First-principles data

crystal & symmetry & system & theory & remark & result & observed \\
\hline
Sc3Sb2Te & - & slab model of the (010) surface, about 12 Å thick ({110} on the underlying cubic axes), with As for the outermost Sb & PBEsol & - & work function 3.8 eV & - \\
Fe2Al3Si & Fd-3m & Co_Si, 1 in 4 & optPBE-vdW & - & density of states within about 0.4 eV of the Fermi level 0.767 states/eV per atom; spin polarisation near the Fermi level -14.26 %; net spin moment of the cell 2.496 μB; largest spin moment on one atom 0.973 μB & - \\
Zr2Nb3Fe & R-3m & Mo_Fe, 1 in 4 & r²SCAN & - & substitution energy -0.4 eV & - \\
ordered Mg0.4Cd0.4Zn0.2S & Imm2 & - & PBEsol & - & volume 23 Å³/atom & - \\
NaLaOsH6 & F-43m & Mg substituting for Na, 1 in 8 & MACE-MPA-0 (machine-learned potential) & - & substitution energy 0.4 eV & - \\
Hf2Ta2Te3SSe4 & Cm & - & r2SCAN+D3(BJ) & - & density 7.922 g/cm³; mean distance to the nearest neighbour 2.619 Å; lattice constant a 12.74 Å; lattice constant b 7.317 Å; lattice constant c 9.013 Å; β of the conventional cell 133.7 ° & - \\
Pd2AsSe & P2_1/c & (001)-oriented surface, 11.4 Å film & r2SCAN+rVV10 & - & density of states within about 0.2 eV of the Fermi level 0.444 states/eV per atom & - \\
Ta2W2Se7Te & Pm & Nb substituting for Ta (next to 6 Se), 12.5% Nb & rVV10 & - & density of states within about 0.4 eV of the Fermi level 0.506 states/eV per atom & - \\
CV2 & P-3m1 & Mg_V, 1 in 18 & HSE06 & doubtful: it includes the strain energy of another functional's geometry & substitution energy 2.6 eV & - \\
MgCdZn4O6 & C2/m & - & HLE16 & - & hole mass (harmonic mean over directions) 1.337 m_e & - \\
TaCo3 & I4/mmm & - & BEEF-vdW & - & density of states within about 0.2 eV of the Fermi level 1.052 states/eV per atom; mean Fermi velocity 2.588 10⁵ m/s; spin polarisation near the Fermi level -52.90 %; largest spin moment on one atom 0.961 μB & - \\
BaMg2S3 & Immm & neutral v_Ba, 30-atom cell & r²SCAN & - & mean outward shift of the defect site's first shell of neighbours 0.092 Å; largest shift of a host atom 0.207 Å & - \\
Pt6Cu5As & Immm & (001)-oriented surface, 17.6 Å film & BEEF-vdW & - & work function 5.3 eV & - \\
NiCdF6 & R-3 & neutral Cd_Ni, 32-atom cell & DD-r2SCANH & doubtful & theoretical widest gap near the Fermi level 2.523 eV & - \\
Bi4Te4SO & P2/m & - & rev-vdW-DF2 & - & shear modulus (Hill average) 17.20 GPa; Young's modulus (Hill average) 43.97 GPa; highest zone-centre vibration of the computed cell 206.9 cm⁻¹; Poisson's ratio (Hill average) 0.278 & - \\
Sc2PdAg & Fm-3m & (110)-oriented surface, 7.0 Å film & r²SCAN & - & surface energy 1.2 J/m2 & - \\
L12 NbRu3 & Pm-3m & Pb_Nb, 1 in 8 & r2SCAN-L & - & density of states within about 0.4 eV of the Fermi level 1.154 states/eV per atom & - \\
SrCu3Si2 & P6_3/mmc & As_Si, 1 in 12 & vdW-DF3-opt1 & doubtful: it includes the strain energy of another functional's geometry & substitution energy -0.3 eV & - \\
TiPt8 & I4/mmm & - & OFR2 & doubtful: it includes the strain energy of another functional's geometry & energy of formation -0.5 eV/atom & - \\
TaAu2Cu & P4/mmm & - & PET-OMat-S (machine-learned potential) & - & energy of formation -0.1 eV/atom & - \\
Cu3AsS4 & P-43m & Pd_Cu, 16.7% Pd & PBEsol & - & density of states within about 0.4 eV of the Fermi level 0.453 states/eV per atom & - \\
PtGe2 & P21/c & - & PBEsol & - & density of states within about 0.4 eV of the Fermi level 0.402 states/eV per atom & - \\
FeCo4 & - & slab model of the (0001) surface, about 8 Å thick ({111} on the underlying cubic axes), with Ni for the outermost Co & rev-vdW-DF2+SOC & - & work function 4.6 eV & - \\
NiGe2 & Fm-3m & neutral Ge_Ni, 24-atom cell, Ni-rich & PBEsol & - & defect formation energy 2.6 eV & - \\
NiCu3 & I4/mmm & - & LDA & - & density of states within about 0.4 eV of the Fermi level 0.587 states/eV per atom & - \\
Zr2ZnAl & Amm2 & (010) surface, 6.7 Å film & r2SCAN+rVV10+SOC & - & work function 3.4 eV & - \\
HfTi2NbN4 & Cmmm & B_N (next to 2 Hf, 2 Nb and 2 Ti), 1 in 16 & r2SCAN+SOC & doubtful: it includes the strain energy of another functional's geometry & substitution energy 2.0 eV & - \\
SrRhZn & P4/nmm & - & TM & - & density of states within about 0.2 eV of the Fermi level 0.470 states/eV per atom & - \\
NbRh & P2_1/m & - & GAM & - & density of states within about 0.2 eV of the Fermi level 0.799 states/eV per atom; mean Fermi velocity 4.186 10⁵ m/s & - \\
MgZr2Sn & I4/mmm & - & r2SCAN+D3(BJ)-ATM+SOC & - & energy of formation -0.4 eV/atom & - \\
SrHfO3 & Cmcm & Rh_Sr (4-fold site), 1 in 8 & r²SCAN & doubtful & theoretical widest gap near the Fermi level 1.798 eV & undoped SrHfO3 (cubic perovskite, Pm-3m): band gap = 6.1 eV \\
Nb6AlSn & Pm-3 & - & WC & doubtful: it includes the strain energy of another functional's geometry & energy of mixing from Nb3Al and Nb3Sn in the Pm-3n structure 7.462 meV/atom & - \\